Simulation summary

When HfZr₂PdNi₃Sb₄ in #6 (-0.8% isotropic strain within the (001) plane) is calculated with PET-OMat-S (machine-learned potential), the energy relative to the unstrained cell is 1.160 meV/atom and the mean in-plane stress, positive in tension is -1.199 GPa.